Computed values

Cs2SF4Cl2 (I4/m), in the Cs2SeF4Cl2 lattice
functional: r²SCAN
lowest optical phonon at the zone centre (negative if imaginary): 14.90 cm⁻¹
mean electronic relative permittivity: 2.379
long-wavelength refractive index (mean over directions): 1.542
birefringence (extraordinary less ordinary index): 0.202

ZnYAl4 (P-3m1), in the MgYAl4 lattice
functional: WC
density of states within about 0.4 eV of the Fermi level: 0.480 states/eV per atom

TaNi5 (C2/m)
functional: r²SCAN
volume: 11.5 Å³/atom

ScRhS (F-43m)
functional: HSE
calculated band gap: 0.35 eV